Computed values

We ran HSE06 on Pb3SnS3Se [R3m] and found that its calculated bandgap energy is 0.52 eV. We ran evGW@r2SCAN on α-cristobalite GeO2 [P41212] and found that its calculated bandgap energy is 7.63 eV. When GeO2 (rutile, P42/mnm) is measured, the band gap is 4.68 eV.